Simulation summary

Within r2SCAN+rVV10, Y(NH<sub>3</sub>)<sub>5</sub>(BH<sub>4</sub>)<sub>3</sub> (space group P6<sub>3</sub>, no. 173) is found to have a m<sub>e</sub>* in the ab plane of 10 mₑ and an effective mass of electrons along the crystallographic c axis of 4.0 mₑ. Within r2SCAN+rVV10, TmCdInCl<sub>6</sub> (space group P-31c, no. 163) is found to have a m<sub>e</sub>* in the ab plane of 0.59 mₑ and an effective mass of electrons along the crystallographic c axis of 1.2 mₑ. C<sub>17</sub>H<sub>21</sub>NO (space group P-1, no. 2) was studied in r2SCAN+rVV10, where its m<sub>e</sub>* at 2° from a equals 1.3 mₑ and its conduction-band effective mass at 6° to the b direction equals 3.6 mₑ. CsK<sub>2</sub>OsO<sub>4</sub> (space group I-4m2, no. 119) was studied in r2SCAN, where its m<sub>e</sub>* in the ab plane equals 10 mₑ and its effective mass of electrons along the crystallographic c axis equals 16 mₑ. NaLiIn<sub>2</sub>I<sub>4</sub> (space group P2/m, no. 10) was studied in r2SCAN+rVV10, where its effective mass of electrons at an angle of 7° to [101] equals 0.27 mₑ, its m<sub>e</sub>*[010] equals 0.62 mₑ and its effective mass of electrons at an angle of 11° to [10−1] equals 0.68 mₑ. Rb<sub>2</sub>NaNbSe<sub>4</sub> (space group Fddd, no. 70) was studied in r2SCAN+rVV10, where its electron effective mass m<sub>e</sub>* along the a direction equals 0.92 mₑ, its effective mass of electrons along the crystallographic c axis equals 2.0 mₑ and its m<sub>e</sub>*[010] equals 3.7 mₑ. Within r2SCAN, Li<sub>2</sub>Sc<sub>2</sub>ZrS<sub>6</sub> (space group C2/m, no. 12) is found to have a m<sub>e</sub>* at 5° from a of 0.51 mₑ, a m<sub>e</sub>*[010] of 0.58 mₑ and an electron effective mass along a direction 5° from the reciprocal axis c* of 0.91 mₑ. Mn<sub>3</sub>Sn(PO<sub>4</sub>)<sub>6</sub> (space group P1, no. 1) was studied in r2SCAN+U, where its effective mass of electrons at an angle of 14° to [1−10] equals 14 mₑ.